First-principles data

r2SCAN+rVV10 run on RbMnP (#129) finished: formation energy = -0.66 eV per atom
AMSET without the carriers' screening of phonons (r2SCAN's bands fitted to HSE06's, with spin-orbit coupling) run on Ag4WO5 (I-4), temperature: 600, bands: hse06, carriers: holes, doping: 19 finished: Seebeck coefficient with 10¹⁹ holes per cm³ at 600 K by AMSET = 531 μV/K, peak power factor with holes at 600 K by AMSET = 10.2 μW/(cm K²), peak power factor with holes at 600 K by AMSET along the best axis = 30.7 μW/(cm K²), ratio of the best axis's peak power factor with holes at 600 K by AMSET to the worst axis's at that doping = 956.1, peak figure of merit with holes at 600 K for an assumed lattice = 0.45